## 4H-SiC [P63mc], S on C's site next to vanadium (V, which isn't a vacancy) on Si's site, 4H polytype, charge +2, spin 1/2, on the quasi-cubic site of C and the quasi-cubic site of Si, about Cs symmetry, nucleus: Si with 4 C at 1.86 to 1.90 Å, 3.23 Å from the atom with the most spin, mean of 2 alike
PBEsol on HSE06 geometries results
remark: the isotropic part lacks core polarization
²⁹Si isotropic hf coupling (Axx + Ayy + Azz)/3: -7.05 MHz
anisotropic ²⁹Si hyperfine constant b (A∥ = a + 2b): -0.72 MHz

## diamond cubic Si, Pt-In pair (Pt_Si–In_Si), charge 0, spin 1/2, about Cs symmetry, nucleus: Si with 1 Pt at 2.34 Å and 3 Si at 2.34 to 2.35 Å, with the most spin
PBEsol on HSE06 geometries results
remark: the isotropic part lacks core polarization
²⁹Si isotropic hf coupling (Axx + Ayy + Azz)/3: -40.8 MHz
anisotropic ²⁹Si hyperfine constant b (A∥ = a + 2b): -19.7 MHz